First-principles data

When a neutral vacant Ta site in TaSn₃S₂Se₆ [P3m1, trigonal] (48-atom cell, μi = μi(pure element)) is calculated with rVV10, the defect formation enthalpy ΔHf is 2.06 eV.
When a neutral vacant Sn site (5-fold site) in Au₂CuSn₄ [C2/m, monoclinic] (28-atom cell, μi = μi(pure element)) is calculated with PBEsol, the defect formation enthalpy ΔHf is 1.58 eV.
We ran rev-vdW-DF2 on neutral Ag on the Na site in NaAg₃S₂ [Fd-3m, cubic] (24-atom cell, μi = μi(pure element)) (remark: doubtful: it includes the strain energy of another functional's geometry) and found that its defect formation enthalpy ΔHf is 2.05 eV.
We ran HSE06 on a neutral Al-on-Co antisite (next to 7 Al and 1 Ti) in TiCo6Al5 [Cmmm] (36-atom cell, from the pure elements) (remark: doubtful: it includes the strain energy of another functional's geometry) and found that its defect formation enthalpy ΔHf is -2.19 eV.
When neutral Ga on the In site (site 3 of 3) in ordered In₀.₆₂₅Ga₀.₃₇₅As [P3m1, trigonal] (32-atom cell, μi = μi(pure element)) is calculated with HSE06 (remark: doubtful: it includes the strain energy of another functional's geometry), the defect formation enthalpy ΔHf is -0.14 eV.
We ran LDA on neutral interstitial H in K₂Mo₃As₃ [P-6m2, hexagonal] (32-atom cell, μi = μi(pure element)) (remark: doubtful: it includes the strain energy of another functional's geometry) and found that its defect formation enthalpy ΔHf is -1.09 eV.
When a neutral vacant W site in Ta₅W [Cmmm, orthorhombic] (24-atom simulation cell, Ta-rich chemical potentials) is calculated with PET-MAD-S 1.6 (machine-learned potential), the defect formation enthalpy ΔHf is 2.63 eV.
We ran SCAN+rVV10 on a neutral vacant Te site (site 3 of 4) in Cd₅HgTe₆ [R3, rhombohedral] (24-atom cell, μi = μi(pure element)) (remark: doubtful: it includes the strain energy of another functional's geometry) and found that its defect formation enthalpy ΔHf is 2.19 eV.